Simulation summary

CeGeNi₂Si (No. 107) by PBE (remark: doubtful) => density of states within about 0.2 eV of the Fermi level 1.365 states/eV per atom